ScIn3Si4O14 (space group R-3m) by SevenNet-0 (machine-learned potential) (remark: doubtful: the cell and its end members may not have kept one structure) → formation energy referenced to the Fd-3m phases of In2Si2O7 and Sc2Si2O7 4.899 meV per atom
Sc3InSi4O14 (space group R-3m) by DFT-PBEsol (remark: doubtful: the cell and its end members may not have kept one structure) → formation energy referenced to the Fd-3m phases of In2Si2O7 and Sc2Si2O7 9.94 meV per atom